Task: estimate the LAK on r²SCAN geometries result for a Ga atom (bonded to 4 O; 3.88 Å from the defect) at interstitial H (charge +1; as a hydroxyl; nearest metals Ga at 2.3 Å, Zn at 2.6 Å, In at 2.6 Å, Zn at 3.1 Å and Zn at 3.4 Å) in amorphous InGaZnO4 of low density (5.24 g/cm³) (remark: such values missed their lab check; a learned potential made the glass).
Answer: quadrupole interaction constant C_Q of the ⁷¹Ga nucleus -12.3 MHz